Calculated properties

[HSE06 ΔSCF on r2SCAN+rVV10 geometries] β-Si3N4(0001) with 6.0 NH2 and 6.0 NH per nm², Cl atom (bonded to Zr; accepting an H bond from N; one of 3 alike) of intact adsorbed ZrCl4, coverage 0.67 per nm² (remark: not checked against measurements): Cl 2p3/2 XPS chemical shift referenced to the Cl atom bonded to Zr in the free ZrCl4 molecule = -2.59 eV
[PBEsol ΔSCF on r2SCAN+rVV10 geometries] bare Ir(111) surface, Br atom (bonded to 2 Ir of the surface; one of 2 alike) of reacted SiBr4 (split into Br2Si (on Ir) and 2 × Br (on Ir)), coverage 0.98 per nm² (remark: not checked against measurements; other products may be lower): Br 3d5/2 BE shift (after adding the work function of the surface without adsorbates, reference: Br attached to Si in SiBr4 vapor) = -2.18 eV
[ωB97X-D3(BJ)] gaseous GeH2(NCMe)⁺, doublet, cation of: (acetonitrile)dihydridogermanium: stockholder (Hirshfeld) charge on Ge = 0.52 e, partial charge (Hirshfeld) per terminal H on the central Ge = 0.01 e, Hirshfeld charge on the acetonitrile ligand = 0.46 e, unpaired spin population on germanium from Hirshfeld analysis = 0.78, Hirshfeld spin population ρ_spin of each single-atom H substituent on the central Ge = 0.07, Hirshfeld spin population on the acetonitrile ligand = 0.07
[B2GP-PLYP-D3(BJ)//ωB97X-D3(BJ)] the gas-phase dissociative ionization e⁻ + AlH2(NHtBu) → AlH(NHtBu)⁺ + H + 2 e⁻ (remark: not checked against measurements): thermodynamic threshold energy at 0 K = 9.74 eV
[TASK] V_O near the a-Al2O3/a-SiO2 interface, 5.2 Å into the amorphous Al2O3 from interface 1, at a site bonded to 4 Al (remark: one site in one model; a nearby site is lower; a lower state of another sort isn't counted; includes a wider rearrangement of the stack; not converged with the cell's size; a lower structure may be missing; the same calculation in HSE06 missed its lab check): Hubbard U of the defect level, U_eff, with q = +1 as the middle charge state = -0.76 eV
[PBE0-D3(BJ)] the gas-phase reaction BCl2(StBu) → BCl2 + StBu (remark: not checked against measurements): bond dissociation enthalpy at 298 K = 420.2 kJ mol⁻¹, reaction entropy ΔSr (298 K, 1 bar) = 186 J/(mol K)
[r2SCAN+rVV10] AlMeCl2 adsorbed on bare W(110), coverage 0.88 per nm², reacted: split into AlCH3 (on W) and 2 × Cl (on W), 2 Al-Cl bonds opened (remark: this method missed its lab check; counts from the monomer, though the vapour can be largely dimers; other products may be lower): reaction energy for chemisorption from the gas, with reaction at the surface (negative = exothermic) = -3.61 eV
[PBE0-D3(BJ)] gas-phase reaction Sn(NMe2)4 + H2S → Sn(NMe2)3(SH) + HNMe2 (remark: not checked against measurements): ΔH_rxn at 298 K = -69.1 kJ mol⁻¹, reaction entropy ΔSr (298 K, 1 bar) = 43 J/(mol K)